First-principles data

## gas-phase dissociative ionization e⁻ + CF3CF=CHF → CF3CCHF⁺ (rearranged) + F + 2 e⁻, parent molecule: (Z)-1,2,3,3,3-pentafluoropropene
PBE0-D3(BJ)//ωB97X-D3(BJ) results
thermochemical threshold energy at 0 K: 12.77 eV

## lone Ga atom on a substrate-free pristine 1H-MoSe₂ single layer
RPBE on r2SCAN+rVV10 geometries results
remark: not checked against measurements
barrier to pass through the sheet from where it lands: 3.53 eV

## a-InGaZnO₄ obtained at a quenching rate of 3 K ps⁻¹, O atom (neighbours Ga at 1.82 Å (which has 4 O), Ga at 1.86 Å (4 O), In at 2.23 Å (6 O)), melt-quench model no. 4, without defects, 1 eV smearing, energy calibration from the experimental ZnO peak position
r2SCAN with half a core hole results
remark: such values missed their lab check; a learned potential made the glass
onset of the O K-edge absorption (where the cross-section reaches 0.25 Mb): 532.18 eV
centroid of the O K-edge absorption (over 528 to 548 eV): 539.05 eV
peak energy of the O K-edge absorption (1st of 2 peaks): 535.1 eV
peak energy of the O K-edge absorption (2nd of 2 peaks): 538.3 eV

## gas-phase reaction Ru(dmbd)(CO)3 → Ru(CO)3 + dmbd, dmbd: 2,3-dimethylbutadiene
a collision-limit estimate on ωB97M-V//PBE0-D3(BJ) with Lindemann falloff results
remark: not checked against measurements
log10 of an upper bound on the rate constant in s⁻¹ (300 °C, in 100 Pa of N2): -5.0

## slab model of the orthorhombic Pca21 HfO₂ (001) surface (free-standing, 6 cation layers), polar c axis, 1×2 cell, 2 OH⁻ on the P+ face and 2 H⁺ on the P− face, 1 Mg_Hf + 1 V_O per 52 Å² cell, Mg in the outermost cation layer of the P+ face
r2SCAN+rVV10 results
remark: this method missed its lab check; the doped film is only metastable with the dopants in the middle
segregation energy from the film's middle (negative if favorable): -0.572 eV per Mg

## a free-standing (101) film of 6 cation layers cut from tetragonal (P42/nmc) HfO2, indexed on a 3.6 × 3.6 × 5.2 Å cell, bare, doped with 2 Sc for Hf and 1 O vacancy per 45 Å² cell, dopants in the outermost cation layer
PBEsol on r2SCAN+rVV10 geometries results
remark: not checked against measurements; includes the doped film's leaving its phase
solution energy (taking up bixbyite Sc2O3 and giving off monoclinic HfO2): -0.549 eV per Sc
change on doping in the vacuum-level step (face near the dopants minus far face): 1.76 eV

## the reaction ScI3* + H* → ScI2* + HI* on Sc/Si-terminated ScSi(010) (axes c < a < b)
r2SCAN+rVV10//rev-vdW-DF2 results
remark: the same calculation in rev-vdW-DF2 missed its lab check; close to its periodic image, so may depend on the cell's size; no saddle, and the path may rise further; the top lies below the separated reactants or products
energy of the proposed path's top above the separately adsorbed reactants: 2.77 eV

## elementary step CHC(O)O* + * → CO₂* + CH* on Ru(101̄1)
harmonic transition-state theory on RPBE//rev-vdW-DF2 results
log10 of the forward rate constant in s⁻¹ (200 °C): 5.2
log10 of the forward rate constant in s⁻¹ (300 °C): 6.5
log10 of the forward rate constant in s⁻¹ (400 °C): 7.5
log10 of the backward rate constant in s⁻¹ (300 °C, per site at unit coverages): -0.1

## α-cristobalite SiO2(101) with 4.9 single silanols per nm², surface O atom (bonded to Si, and to Mo of the adsorbate; 0.3 Å below the adsorbate-free surface's top heavy atom) beside the adsorbed product of the step O-MoCl2(OH)2* + H2O → O-MoCl(OH)3* + HCl (earlier: MoCl5 binds at O-H and loses Cl as HCl, then H2O replaces the grafted group's Cl with OH, releasing HCl (twice)), coverage 0.61 per nm²
HSE06 ΔSCF on r2SCAN+rVV10 geometries results
remark: its lab check passed, but had no case like this; the product may have lower forms
core-level O 1s binding energy (from the vacuum level of the adsorbate-free surface, calibrated to one measured line): 536.59 eV
core-level O 1s binding-energy shift (relative to the substrate's own line): -1.36 eV

## self-trapped holes (a peroxide at charge +2) in amorphous In-Ga-Zn oxide (In:Ga:Zn = 2:1:1), on atoms within a few Å of an O site at the top of the valence band, originally bonded to Zn at 1.92 Å, In at 2.06 Å, In at 2.13 Å
DFT-r2SCAN results
remark: a learned potential made the glass; not checked against measurements, and a related check on crystals missed; a single hole may be bound too weakly; one site in one model
effective correlation energy U: 0.06 eV

## dissociation of adsorbed NH into adsorbed H and N on Si-terminated Mo₃Si(110)
optB88-vdW//rev-vdW-DF2 results
remark: the same calculation in rev-vdW-DF2 missed its lab check
activation barrier from the adsorbed reactant: 1.47 eV

## electron-attachment-induced cleavage of vapor-phase Si(O)H(OH) into neutral SiO(OH) and the atomic hydrogen anion
CCSD(T)//ωB97X-D3(BJ) results
remark: not checked against measurements
thermochemical threshold energy at 0 K: 3.04 eV

## β-Si3N4(0001) with 6.0 NH2 and 6.0 NH per nm², reaction N-SiH2I* + NH2 → N-SiH2(NH2)* + I (ligand's substitution by a radical; following N-H* + SiH2I2 → N-SiH2I* + HI; the grafted Si is bonded to one NH of the surface), 1.50 nm² cell
HSE06-D3(BJ)//r2SCAN+rVV10 results
calculated gap of the thin slab with its surface states (before the step): 4.44 eV
highest occupied level of the slab (before the step, relative to vacuum): -5.42 eV
lowest unoccupied level of the slab (before the step, relative to vacuum): -0.97 eV
calculated gap of the thin slab with its surface states (after the step, with any gaseous product gone): 4.18 eV
highest occupied level of the slab (after the step, with any gaseous product gone, relative to vacuum): -4.91 eV
lowest unoccupied level of the slab (after the step, with any gaseous product gone, relative to vacuum): -0.73 eV

## Na3Hg2 (space group P42/mnm), r2SCAN structure
LAK + Boltzmann transport with a constant relaxation time results
remark: the same calculation in r2SCAN missed its lab check on Hall coefficients for a constant mean free path; so anisotropic that a polycrystal's value can lie far from the mean
ordinary weak-field Hall coefficient at 295 K (negative if electron-like) (field along a): -0.008 ×10⁻¹⁰ m³/C
ordinary weak-field Hall coefficient at 295 K (negative if electron-like) (field along c): -8.71 ×10⁻¹⁰ m³/C
ordinary weak-field Hall coefficient at 295 K (negative if electron-like) (averaged over directions): -2.91 ×10⁻¹⁰ m³/C

## C at the Σ5 (310)[001] symmetric tilt grain boundary in bcc Nb, one solute atom per 0.86 nm²
DFT-PBEsol results
remark: the same calculation in r2SCAN missed its lab check; the two sides sheared, so it depends on the coverage
segregation energy from an interstitial site in bulk Nb (negative if bound) (most stable site): -1.33 eV

## p(2×2)-O/Ir(111) (0.25 ML, fcc hollow), O atom (in OH; bonded to H, and to Ir of the surface) of reacted EtCOOH (split into C3H5O (on Ir and O) and OH (on Ir)), adsorbed at an areal density of 0.98/nm²
r2SCAN+rVV10 results
remark: other products may be lower
bond length O-H: 0.97 Å
bond length O-Ir (to the surface): 1.97 Å
height above the adsorbate-free surface's top heavy atom: 0.8 Å